First-principles data

Q: What does B2GP-PLYP-D3(BJ)//ωB97X-D3(BJ) give for gaseous CHFI2 (name: fluorodiiodomethane) (remark: not checked against measurements)?
A: The adiabatic ionization energy (the cation is rearranged) is 9.21 eV, the vertical electron affinity is 0.37 eV and the adiabatic electron affinity is 1.23 eV.

Q: What does r²SCAN give for the V_Si–Br complex in TiSi2 [Fddd, No. 70] (5 Ti and 9 Si around the bromine atom) (remark: not checked against measurements)?
A: The binding energy of interstitial Br to the vacancy (positive if they attract, without zero-point energy) is 4.75 eV and the binding energy of interstitial Br to the vacancy (positive if they attract, with zero-point energy) is 4.75 eV.

Task: estimate the r²SCAN-D4/SMD//B3LYP-D4 result for the reaction of the Cl⁻ anion with Hf(OH)3–OHf(OH)3 (model compound for HfO2) that cleaves the Hf–O linkage in water (3 extra explicit H2O, [etchant] = 1 M, incoming ligand coordinates to the metal first) (remark: this method missed its lab check; the change with temperature is unreliable; the metal has fewer neighbors than in many solids, so may react far more easily than its film; the metal may hold too few waters; ωB97M-V's barriers on metals are below measured ones; forms with a further bridge, which can be much lower, were left out).
Answer: log10 of the Eyring rate per bond in s⁻¹ (80 °C, 1 mol/L of etchant) 4.2

Task: estimate the rev-vdW-DF2 result for the band of the Ge-H stretch of GeH bonded to three Si (one mode per cell) at the reacting site after the step AsH3(g) → AsH2* + H* (at the two atoms of one dimer (bare Si and bare Ge)) on pristine Si(001)(2×1) (cell area 2.4 nm²) (remark: the product may have lower forms).
Answer: mean length of the stretching bonds 1.553 Å

Task: estimate the RPBE-D3//r²SCAN+rVV10 result for SiCl4/a-SiO2 with 4.1 surface OH groups per nm² (intact molecule, surface coverage 0.69 nm^-2) (remark: the same calculation in r2SCAN+rVV10 missed its lab check; one small patch, and a learned potential made the glass; the surface is metastable, as it has a lower form).
Answer: adsorption energy (negative if bound) -0.60 eV

Q: What does ωB97X-D3(BJ) give for gaseous TiCp(OMe)3⁺ (doublet, cation of: (cyclopentadienyl)trimethoxotitanium)?
A: The shortest Ti-C distance (center to ligand) is 2.399 Å, the longest Ti-C distance (center to ligand) is 2.871 Å, the shortest Ti-O distance (center to ligand) is 1.741 Å, the longest Ti-O distance (center to ligand) is 1.758 Å, the smallest Cp-Ti-O angle is 101 degrees and the largest Cp-Ti-O angle is 126 degrees.

Task: estimate the r²SCAN result for a Zn atom (neighbours O at 1.86 and 1.92 Å; nearest metal Ga at 2.70 Å; 1.83 Å from the defect) with the most spin in its sphere at an O vacancy (charge +1; the missing O was bonded to 1 Ga and 2 Zn; nearest metals Zn at 1.8 Å, Ga at 1.8 Å, Zn at 2.3 Å, Zn at 2.6 Å and Zn at 3.2 Å) in non-crystalline InGaZnO4 (remark: not checked against measurements; a learned potential made the glass; it may ionize in a larger cell; the isotropic part lacks core polarization; this form is never the stable one in HSE06).
Answer: isotropic ⁶⁷Zn hyperfine coupling 332 MHz, principal ⁶⁷Zn hyperfine value (smallest in size) 321 MHz, principal ⁶⁷Zn hyperfine value (middle in size) 326 MHz and principal ⁶⁷Zn hyperfine value (largest in size) 350 MHz

Task: estimate the binary-encounter-Bethe (BEB) theory on Hartree-Fock orbitals with an ωB97M-V threshold result for gaseous In(NEtMe)2 (name: bis(ethylmethylamido)indium) (remark: not checked against measurements; its ionization threshold is unsure).
Answer: electron-impact ionization rate coefficient (Maxwellian electrons, kT = 2 eV) 1.1e-15 m³/s, electron-impact ionization rate coefficient (Maxwellian electrons, kT = 3 eV) 6.4e-15 m³/s, electron-impact ionization rate coefficient (Maxwellian electrons, kT = 5 eV) 3.6e-14 m³/s and electron-impact ionization rate coefficient (Maxwellian electrons, kT = 10 eV) 1.7e-13 m³/s

Q: What does LAK + Boltzmann transport give for Si-terminated CaF2-type CoSi2(111) with randomly deposited, annealed H at a coverage of 8.2 atoms nm⁻² (mean over 2 realizations, cleaved with the outermost layer 0.77 Å above the underlying (Co) layer, in-plane cell area 147 Å²) (remark: the same calculation in r2SCAN missed its lab check on pure metals)?
A: The diffuseness 1 - p of electron scattering (share of drift momentum lost, 0 if specular) is 0.557 and the added resistivity times thickness per surface of a thick film is 10.62 μΩ cm nm.

Q: What does CCSD(T)//PBE0-D3(BJ) give for the gas-phase reaction Si(CH3)3(OC(CH3)(CHC(CH3)(O))) → Hacac + Si(CH2)(CH3)2 (Hacac: acetylacetone (enol)) (remark: not checked against measurements)?
A: The reaction enthalpy at 298 K is 270.2 kJ/mol.

Q: What does r²SCAN+rVV10 give for a single Si adatom on uncoated GaN(10-10) (remark: this method missed its lab check on barriers; the adatom is metastable, as it's lower once it enters or rearranges the surface; the program warned about an electronic state)?
A: The hopping diffusion barrier in the second easiest direction is 2.079 eV.

Q: What does r²SCAN give for H bound to a monovacancy in Rh [Fm-3m, No. 225] (remark: not checked against measurements)?
A: The log10 of the vacancies per host atom needed to trap half of the H (100 °C) is -6.8, the log10 of the vacancies per host atom needed to trap half of the H (400 °C) is -4.1 and the log10 of the vacancies per host atom needed to trap half of the H (800 °C) is -2.8.

Q: What does B2GP-PLYP-D3(BJ)//ωB97X-D3(BJ) give for the gas-phase dissociative electron attachment e⁻ + GaMe2Ph → GaMePh + CH3⁻ (remark: not checked against measurements)?
A: The thermochemical threshold energy at 0 K is 3.28 eV.

Task: estimate the HSE06 result for the O-P pair (O_i–P_Si) in β-Si3N4 [P63/m, No. 176] (spin-1/2 center with charge 0, near-Cs symmetry).
Answer: net spin on all the N atoms 0.98 electrons, net spin on all the O atoms 0.00 electrons, net spin on all the P atoms 0.00 electrons and net spin on all the Si atoms 0.02 electrons

Task: estimate the ωB97X-D3(BJ) result for the transition state of the gas-phase reaction CH3C(O)OH + SiCl(OSiH3)3 → HCl + Si(OSiH3)3(OC(O)(CH3)) (singlet path; second reactant: a molecular model of a chloride; surface modeled: silica).
Answer: H-O distance (breaking bond) 1.01 Å, H-O Mayer bond order (breaking bond) 0.83, Si-Cl distance (breaking bond) 2.36 Å, Si-Cl Mayer bond order (breaking bond) 0.67, H-Cl distance (forming bond) 1.96 Å and H-Cl Mayer bond order (forming bond) 0.20

Q: What does optB88-vdW//rev-vdW-DF2 give for the reaction Mo(acac)3(g) + 9/2 CH3CH2OH(g) → Mo(s) + 21/2 CH3CHO(g) + 3/2 C2H4(g) (acac: acetylacetonate) (remark: this method missed its lab check, putting depositions too far uphill)?
A: The electronic reaction energy is 7.34 eV, the reaction free energy with each gas at 1 bar (200 °C) is 0.90 eV, the reaction free energy with each gas at 1 bar (300 °C) is -0.25 eV and the reaction free energy with each gas at 1 bar (400 °C) is -1.39 eV.

Task: estimate the optB88-vdW//rev-vdW-DF2 result for the reaction Cu(P(CH3)3)(Cp)* + H* → Cu(P(CH3)3)* + CpH* on Al-terminated θ-CuAl2(001) (remark: this method puts whole depositions too far uphill).
Answer: reaction energy (each species adsorbed separately) -1.19 eV

Q: What does optB88-vdW//PBE0-D3(BJ) give for the gas-phase reaction Ti(CH3CH(CH3)O)4 → Ti(CH3CH(CH3)O)3 + CH3CH(CH3)O (remark: not checked against measurements)?
A: The reaction enthalpy at 298 K is 420.2 kJ/mol.

Q: What does r²SCAN give for a substitutional La impurity at the Al site (LaAl) in α-AlF3?
A: The Bader charge of the La atom (defect charge 0) is 2.39 e.

Task: estimate the PBEsol (partly with r²SCAN force constants) + T-matrix and Boltzmann transport result for Ta on Sn's site in rutile SnO2 [P42/mnm] (charge +1, no free-carrier scattering, 1e20 defects/cm³) (remark: the same calculation in r2SCAN missed its lab check on dopants that give free carriers).
Answer: mean phonon-defect scattering rate from the mass change alone (1.5 THz) 0.35 ns⁻¹, mean phonon-defect scattering rate from the mass change alone (2 THz) 1.7 ns⁻¹, mean phonon-defect scattering rate from the mass change alone (3 THz) 22 ns⁻¹, mean phonon-defect scattering rate from the mass change alone (4 THz) 13 ns⁻¹, mean phonon-defect scattering rate from the mass change alone (6 THz) 8.1 ns⁻¹ and mean phonon-defect scattering rate from the mass change alone (8 THz) 15 ns⁻¹

Q: What does ωB97M-V//ωB97X-D3(BJ) give for the gas-phase dissociative ionization e⁻ + CrOBr3 → CrBr3 + O⁺ + 2 e⁻ (remark: not checked against measurements; unsure, as CCSD(T) disagrees)?
A: The thermochemical threshold energy at 0 K is 17.40 eV.

Task: estimate the HISS + transition-state theory with a kT/h prefactor result for an O vacancy near the interface of amorphous Al2O3 on amorphous InGaZnO4 (1.4 Å into the amorphous Al2O3 from interface 2, total charge +2, reaction: H in the O vacancy + H on a nearby anion → the vacancy + H2) (remark: one path at one site in one model; the start differs between HSE06 and r2SCAN; not checked against measurements).
Answer: log10 of the zero-point-corrected forward rate per second (at 125 °C) -4.6 and log10 of the zero-point-corrected forward rate per second (at 400 °C) 2.8

Q: What does optB88-vdW//r²SCAN+rVV10 give for the reaction [C4H9O3P]H* + MoO2Cl2 → [C4H9O3P]MoO2Cl* + HCl at a full inhibitor layer of butylphosphonic acid (bound by BuPO3H2 → PC4H10O3* + ½ H2; 5.6 per nm²), less one molecule per cell, on bare TiN(100) slab (1.78 nm² supercell) (remark: not checked against measurements)?
A: The reaction energy (from the separated reactants to the adsorbed products) is -0.35 eV and the reaction energy (from the separated reactants to the separated products) is -0.30 eV.

Task: estimate the HSE06 + one-dimensional multiphonon theory result for the H-H pair (H_i–H_i) in m-HfO2 (spin state with total moment 1 μB for defect charge +1 and 0 μB for defect charge 0, metastable form of the defect at charge 0) (remark: one charge is never the lowest (negative U); a lower electronic state was found; near or past the s-wave limit, so it only shows fast capture; such values missed their lab check badly, and real capture can be far faster).
Answer: direct multiphonon capture cross-section at 300 K (electron capture at charge +1) 4.4e-13 cm², direct multiphonon capture cross-section at 150 K (electron capture at charge +1) 8.6e-13 cm², direct multiphonon capture cross-section at 450 K (electron capture at charge +1) 3.1e-13 cm², direct multiphonon capture coefficient at 300 K (electron capture at charge +1) 4.1e-06 cm³/s and activation energy of the capture cross-section near 300 K (electron capture at charge +1) -0.02 eV

Q: What does transition-state theory on r²SCAN+rVV10 give for the reaction C6H11O* + H2O → C6H12O + OH* at a full inhibitor layer of 3-hexyne (bound by hexyne + H* → C6H11*; 3.0 per nm²) on hydroxylated monoclinic ZrO2(-111), with 4.5 bridging OH per nm² (1.33 nm² cell, gas at 10 Pa) (remark: this method missed its lab check on layers' densities and losses)?
A: The Arrhenius activation energy of desorption of the gaseous product (250 °C) is 0.87 eV, the log10 of the prefactor of desorption of the gaseous product in s⁻¹ (250 °C) is 18.4 and the log10 of the rate constant of desorption of the gaseous product in s⁻¹ (250 °C) is 10.0.

Q: What does r²SCAN+rVV10//rev-vdW-DF2 give for chd adsorbed on Si-terminated TiSi(210) (axes b < c < a) (chd: 1,3-cyclohexadiene) (remark: the same calculation in rev-vdW-DF2 missed its lab check on binding energies)?
A: The harmonic free energy of adsorption at 10 Pa (200 °C) is 0.11 eV, the harmonic free energy of adsorption at 10 Pa (300 °C) is 0.39 eV and the harmonic free energy of adsorption at 10 Pa (400 °C) is 0.66 eV.

Task: estimate the PBEsol result for a 4-atom W cluster on bare WC(0001), ending in W (adsorption only, no surface reaction) (remark: the same calculation in r2SCAN+rVV10 missed its lab check).
Answer: energy of the heaped or upright form less the flat-lying form 1.65 eV

Task: estimate the HSE06 on r²SCAN geometries result for Si-doped InAs (F-43m, 6.6×10²⁰ cm⁻³, 3.7% of In sites substituted) (neutral dopant repeated periodically, cell clamped at the dopant-free r2SCAN+rVV10 lattice, SO coupling ignored) (remark: this method missed its lab check).
Answer: calculated change in the band gap (undoped host with as many electrons in jellium) -0.038 eV

Task: estimate the RPBE + defect scattering theory result for a Pd-on-Si antisite defect (PdSi) in PdSi [Pnma, No. 62] (remark: not checked against measurements).
Answer: residual resistivity in the dilute limit (averaged over directions) 15.3 μΩ cm per at.%

Q: What does r²SCAN + Boltzmann transport with a constant mean free path give for Pd5Al3 [Pbam] (r2SCAN structure, axes c < a < b) (remark: not checked against measurements)?
A: The transverse orbital magnetoresistance Δρ/ρ (averaged over three axes, with field times mean free path at 100 T nm) is 2.6 %, the transverse orbital magnetoresistance Δρ/ρ (averaged over three axes, with field times mean free path at 1000 T nm) is 55 %, the longitudinal orbital magnetoresistance Δρ/ρ (averaged over three axes, with field times mean free path at 100 T nm) is 1.7 % and the longitudinal orbital magnetoresistance Δρ/ρ (averaged over three axes, with field times mean free path at 1000 T nm) is 25 %.

Task: estimate the HSE06 result for an oxygen divacancy (VO–VO) in sapphire (Al2O3) (charge -1, spin 1/2, about Ci symmetry, nucleus: Al with 6 O at 1.84 to 1.98 Å, 5.52 Å from the atom with the most spin, mean of 2 alike) (remark: the isotropic part lacks core polarization).
Answer: principal ²⁷Al hyperfine value (smallest in size) 15.4 MHz, principal ²⁷Al hyperfine value (middle in size) 15.5 MHz and principal ²⁷Al hyperfine value (largest in size) 17.4 MHz

Task: estimate the HSE06 result for monoclinic P21/c Hf0.5Zr0.5O2 with 6.25% anion-site N doping and 3.12% of O sites vacant for charge compensation (σ = 0, single SQS configuration, Hf16Zr16O58N4) (remark: not checked against measurements).
Answer: shortest edge of the pseudocubic cell 5.155 Å, middle edge of the pseudocubic cell 5.186 Å and longest edge of the pseudocubic cell 5.317 Å